First-principles data

the gas-phase reaction MoCpEt(CO)3 → MoCp(CO)3 + Et was studied in PBE0-D3(BJ), where its Mo-C internuclear distance to the outgoing ligand in the undissociated reactant equals 2.333 Å, its cumulative Wiberg-Mayer bond order of the leaving ligand to the remaining fragment equals 0.60, its relaxed bond force constant k_relaxed for the bond that dissociates equals 120 N/m, its QTAIM charge of the leaving ligand in the reactant equals -0.22 e and its ΔE_elec for dissociation into unrelaxed fragments equals 224 kJ/mol.
the gas-phase reaction MoCpMe(CO)3 → MoCpMe(CO)2 + CO was studied in PBE0-D3(BJ), where its Mo-C internuclear distance to the outgoing ligand in the undissociated reactant equals 1.973 Å, its cumulative Wiberg-Mayer bond order of the leaving ligand to the remaining fragment equals 1.03, its relaxed bond force constant k_relaxed for the bond that dissociates equals 289 N/m, its QTAIM charge of the leaving ligand in the reactant equals -0.28 e and its ΔE_elec for dissociation into unrelaxed fragments equals 254 kJ/mol.
the gas-phase reaction MoMeCl5 → MoCl5 + Me was studied in PBE0-D3(BJ), where its Mo-C internuclear distance to the outgoing ligand in the undissociated reactant equals 2.150 Å, its cumulative Wiberg-Mayer bond order of the leaving ligand to the remaining fragment equals 0.86, its relaxed bond force constant k_relaxed for the bond that dissociates equals 146 N/m, its QTAIM charge of the leaving ligand in the reactant equals -0.05 e and its ΔE_elec for dissociation into unrelaxed fragments equals 149 kJ/mol.
Within PBE0-D3(BJ), the gas-phase reaction Mo(PhEt)(CO)3 → Mo(PhEt)(CO)2 + CO (PhEt: ethylbenzene) is found to have a Mo-C internuclear distance to the outgoing ligand in the undissociated reactant of 1.969 Å, a cumulative Wiberg-Mayer bond order of the leaving ligand to the remaining fragment of 1.09, a relaxed bond force constant k_relaxed for the bond that dissociates of 283 N/m, a QTAIM charge of the leaving ligand in the reactant of -0.34 e and a ΔE_elec for dissociation into unrelaxed fragments of 258 kJ/mol.